First-principles data

crystal  space group  case  functional  remark  isotropic ²⁹Si hyperfine coupling a [MHz]  axial ²⁹Si hyperfine coupling b (A∥ = a + 2b) [MHz]
c-Si  -  (In(Si) + Se(Si)) complex, charge 0, spin 1/2, about C3v symmetry, nucleus: Si with 4 Si at 2.36 Å, 3.71 Å from the atom with the most spin, mean of 6 alike  PBEsol on HSE06 geometries  probably depends on the cell's size; the isotropic part lacks core polarization  -14.2  -0.69
3C-SiC  No. 216  point defect Au(Si), 3C polytype, charge -2, spin 1/2, about Cs symmetry, nucleus: Si with 4 C at 1.81 to 1.90 Å, 4.99 Å from the atom with the most spin  r2SCAN on HSE06 geometries  the isotropic part lacks core polarization  -10.8  -0.87
β-Si3N4  P63/m  Al on Si's site next to Al on Si's site, charge -1, spin 1/2, about Cs symmetry, nucleus: Si with 4 N at 1.74 Å, 3.33 Å from the atom with the most spin, mean of 2 alike  DD-PBE0 on HSE06 geometries  the isotropic part lacks core polarization  3.01  -0.56